Simulation summary

According to r2SCAN meta-GGA, Al3 Ba2 Cu6 Sr1 (No. 12) has a mean distance from Ba to its 14 nearest neighbours of 3.545 Å and a mean distance from Sr to its 14 nearest neighbours of 3.532 Å. According to r2SCAN meta-GGA, Ag2 Hg1 S1 Se3 Sn1 (No. 8) has a formation energy of -0.30 eV per atom. At the DFT-LDA level, Au1 Ni1 (No. 129) (external pressure of 8 GPa) shows a density of states within about 0.2 eV of the Fermi level of 1.117 states/eV per atom, a mean Fermi velocity of 2.236 10⁵ m/s, a spin polarisation near the Fermi level of -54.29 % and a largest spin moment on one atom of 0.406 μB. At the r2SCAN meta-GGA level, B2 Ga1 In1 N4 (No. 38) shows a volume of 9.3 Å³ per atom.